Formula, Space group, System, Method, "Distance from the W atom to its nearest neighbour, Te (charge +2) [Å]", Displacement of the W atom from the lattice site (charge +2) [Å], "Distance from the W atom to its nearest neighbour, Te (charge +1) [Å]", Displacement of the W atom from the lattice site (charge +1) [Å], "Distance from the W atom to its nearest neighbour, Te (charge 0) [Å]", Displacement of the W atom from the lattice site (charge 0) [Å]
BiSbTe₃, P2/m, "tungsten substitutional on bismuth, an ordered alloy", HSE06, 2.72, 0.26, 2.75, 0.24, 2.80, 0.26